Simulation summary

At the HSE06 level, a (001)-oriented surface of Pb₂CdS₃ in Immm, orthorhombic (18.2 Å thick) (remark: doubtful: it includes the strain energy of another functional's geometry) shows a surface energy per unit area of 0.34 J m-2. According to HSE06, the (100) surface of K2CdSiTe4 in I-42m (8.5 Å film) has a surface energy per unit area of 0.16 J m-2. According to r²SCAN, a (010)-oriented surface of CdHg₂Te₃ in Cc, monoclinic (13.8 Å thick) has a surface energy per unit area of 0.20 J m-2. At the r²SCAN level, the (100) surface of In4GaAs5 in I-4 (19.0 Å film) shows a surface energy per unit area of 0.90 J m-2.